Simulation summary

BiAs$_{3}$Se$_{2}$Te$_{4}$ (space group Imm2, No. 44), fixed BiP$_{3}$Se$_{2}$Te$_{4}$ cell by PW91 => DOS near E$_{F}$ (about ±0.2 eV) 0.521 states/eV per atom
Co$_{3}$Fe (space group Cmmm, No. 65), (001)-plane biaxial strain: +2.4%, cell clamped out of plane by revTPSS => DOS near E$_{F}$ (about ±0.2 eV) 0.895 states/eV per atom, mean Fermi speed 3.289 10⁵ m/s, spin polarisation near the Fermi level -66.85 %, highest spin moment of any atom 2.580 Bohr magnetons